Computed values

tetragonal Cd4ZnTe5 [I-4, No. 82] by r²SCAN+rVV10 -> K0 44 GPa
RuIn2 [Fddd] by r²SCAN -> K0 129 GPa
alpha-YSF [P4/nmm] by r²SCAN -> K0 114 GPa
Zr2V3Si4 [Pnma] by r²SCAN -> K0 176 GPa
rhombohedral Al2Te3 [R-3m, No. 166] by r²SCAN+D4 -> K0 32 GPa
Pr2RuIrSi2 [P-4m2] by r²SCAN -> K0 85 GPa
hexagonal Pd7B3 [P6_3mc, No. 186] by r²SCAN+rVV10 -> K0 201 GPa
orthorhombic La3Pd5Si [Imma, No. 74] by r²SCAN+rVV10 -> K0 97 GPa
tetragonal Cs2HgPtBr6 [I4/mmm, No. 139] by r²SCAN+rVV10 -> K0 19 GPa
trigonal NiGa2Se4 [P-3m1, No. 164] by r²SCAN -> K0 28 GPa
rhombohedral Ir3Zn [R-3m, No. 166] by r²SCAN -> K0 295 GPa
triclinic NiGa7Si8O28 [P1, No. 1] by r²SCAN -> K0 128 GPa
hexagonal Zr4C3Bi [P6_3/mmc, No. 194] by r²SCAN -> K0 163 GPa
cubic AgSc5S8 [F-43m, No. 216] by r²SCAN -> K0 76 GPa
CaGa2P2 [P63/mmc] by r²SCAN+rVV10 -> K0 74 GPa
monoclinic BiSb2Se2 [C2/m, No. 12] by r²SCAN+D4 -> K0 26 GPa